Computed values

crystal & space group & case & functional & remark & result \\
\hline
BaMgO2 & Pnma & - & PBEsol & - & hole mass (harmonic mean over directions) 1.355 m_e; shear modulus (Hill average) 41.20 GPa; Young's modulus (Hill average) 107.8 GPa; Poisson's ratio (Hill average) 0.308; longitudinal speed of sound in a polycrystal 5.345 km/s \\
Zn$_3$Mg$_2$S$_4$Se & #8 & neutral vacancy on the Zn sublattice (next to 3 S and 1 Se), supercell size: 30 atoms & SOGGA11 & doubtful: the moment doesn't fit the electron count, so bands are partly filled on this k-mesh & calculated widest gap near the Fermi level 2.402 eV; calculated gap between filled and empty levels 0.000 eV \\
Pd$_8$As$_2$P & #2 & neutral vacancy on the Pd sublattice (11-fold site), supercell size: 33 atoms & r2SCAN & doubtful: the result may have an error that comes from the set-up or the analysis & mean outward shift of the defect site's first shell of neighbours -0.329 Å \\
CsTlBr$_2$ (cesium thallium bromide) & #166 & neutral vacancy on the Cs sublattice, supercell size: 28 atoms & r2SCAN & - & calculated widest gap near the Fermi level 3.526 eV; calculated gap between filled and empty levels 0.000 eV \\
intermetallic Fe$_{13}$Ga$_9$ & #12 & neutral vacancy on the Fe sublattice (site 5 of 6), supercell size: 44 atoms & r2SCAN & - & density of states within about 0.4 eV of the Fermi level 0.494 states/eV per atom; spin polarisation near the Fermi level -35.62 %; net spin moment of the cell 62.59 μB; largest spin moment on one atom 2.816 μB \\
Hf$_2$Zr$_2$NbS$_{10}$ (hafnium zirconium niobium sulfide) & #156 & neutral vacancy on the Hf sublattice (site 1 of 2), supercell size: 45 atoms & r2SCAN & doubtful: the cells may differ in a second way, such as a distortion that only some of them made, so their differences needn't come from the stated change & density of states within about 0.4 eV of the Fermi level 0.153 states/eV per atom \\
zinc-blende ZnS & F-43m & Ag substituting for Zn, 1 in 27 & r2SCAN+D3(BJ)-ATM & - & substitution energy 2.73 eV \\
HfTaNb$_2$S$_8$ (hafnium tantalum niobium sulfide) & #12 & - & LDA & doubtful: it includes the strain energy of another functional's geometry & formation energy -1.30 eV per atom \\